DFT results

Compound; Symmetry; Case; Theory; Result
orthorhombic Cu2RhF6; No. 58; -; HSE06 hybrid DFT; calculated E_gap 0.18 eV
Fr3RbF4; Cmmm; -; r2SCAN shifted to the HSE06 gap+SOC; "long-wavelength index of refraction 1.56; high-frequency relative permittivity 2.45; refractive index n (λ = 589 nm) 1.58; birefringence Δn at long wavelengths 0.003; 589 nm birefringence 0.003; V_d 66"
Ti6Ni2N; C2/m; -; r2SCAN meta-GGA; calculated E_gap 0.00 eV
monoclinic TlPbSnBr5; No. 15; -; r2SCAN+rVV10; "avg. Bader vol. (Tl) 33.8 Å^3; avg. Bader vol. (Pb) 25.8 Å^3; avg. Bader vol. (Sn) 25.2 Å^3; avg. Bader vol. (Br) 38.9 Å^3"
tetragonal FePdTeO6; No. 102; -; HSE06 hybrid DFT; calculated direct band gap 1.40 eV
NiIr4Ga3; I4/mmm; -; r2SCAN meta-GGA; "⟨q_Bader⟩(Ni) 0.43 e; ⟨q_Bader⟩(Ir) -0.78 e; ⟨q_Bader⟩(Ga) 0.90 e"
orthorhombic Zn2Ni11O13; No. 71; -; r2SCAN+U; "B/G ratio 2.06; longitudinal sound velocity 7.12 km s⁻¹; transverse wave speed c_T 3.87 km s⁻¹; Debye-averaged speed of sound 4.32 km s⁻¹; Debye temp. 612 K; minimum lattice thermal conductivity 1.9 W m-1 K-1"
Hf2IrGe; P21/m; 193Ir Mössbauer spectrum; r2SCAN meta-GGA; δ_IS (Ir, rel. to Ir metal) 2.08 mm/s
C22H28Br2N4O2PtS2; P-1; -; r2SCAN+rVV10; "minimum N–H interatomic distance 1.02 Å; minimum H–C interatomic distance 1.08 Å; minimum C–O interatomic distance 1.23 Å; minimum N–C interatomic distance 1.32 Å; shortest C–C bond length 1.39 Å; minimum C–S interatomic distance 1.70 Å"
rhombohedral FrK2Ag3Bi2; No. 166; -; HSE06 hybrid DFT; "calculated direct band gap 1.46 eV; calculated E_gap with SO coupling 1.04 eV; calculated direct gap E_g,dir with spin-orbit coupling included 1.04 eV"
PdSb2F12; P-1; -; r2SCAN+SOC; "spin splitting of the valence band 0.00 meV; spin-splitting parameter α of the valence band 0.00 eV Å; conduction-electron spin splitting 0.00 meV; k-linear conduction-band spin-splitting coefficient 0.00 eV Å"
tetragonal ZrWO4; No. 141; -; r2SCAN+U; "⟨q_Bader⟩(Zr) 2.72 e; ⟨q_Bader⟩(W) 2.52 e; ⟨q_Bader⟩(O) -1.31 e"
monoclinic SrGeRuO5; No. 15; -; r2SCAN meta-GGA; "largest on-site spin moment (sphere-integrated) 0.83 μ_B; min E(other magnetic orders) − min E(altermagnetic orders) -1.5 meV per magnetic atom"
cubic Ca2Ni21B6; No. 225; -; r2SCAN meta-GGA; "elastic shear modulus 82.5 GPa; Young's modulus 218 GPa; Poisson coefficient 0.32; mass per unit volume 7.77 g/cm^3; B 201 GPa; universal anisotropy index A^U 0.02"
Y2CoIrAl; Imm2; -; r2SCAN meta-GGA; "elastic shear modulus 40.4 GPa; Young's modulus 108 GPa; Poisson coefficient 0.33; mass per unit volume 7.74 g/cm^3; B 106 GPa; universal anisotropy index A^U 0.38"
orthorhombic BiRhTe; No. 31; -; r2SCAN meta-GGA; "abs. cross section per particle volume (small sphere in water, 400–700 nm) 10 μm²/μm³; abs. cross section per particle volume (small sphere in water, 700–1350 nm) 2.6 μm²/μm³"